Task: estimate the RPBE//rev-vdW-DF2 result for MoOF4(a) → MoF4(a) + O(a) on the Mo(110) surface with a preadsorbed oxygen density of 8.0 atoms/nm² (1.12 nm² cell) (remark: this method puts whole depositions too far uphill; the layer rearranges into a higher form than its reference, and a lower one may exist).
Answer: ΔE of reaction with adsorbates at infinite separation -0.65 eV

Q: What does RPBE//r2SCAN+rVV10 give for the reaction C2H5O* + H2 → EtOH + H* at a full inhibitor layer of ethanol (bound by EtOH → C2H5O* + ½ H2; 5.7 per nm²) on bare Ru(0001) (1.57 nm² cell) (remark: r2SCAN+rVV10 missed its lab check on layers' densities and losses)?
A: The final-state energy with products adsorbed, relative to reactants at infinite separation is -0.38 eV, the energy of the separated products relative to the separated reactants is -1.15 eV and the gaseous product desorption energy is -0.77 eV.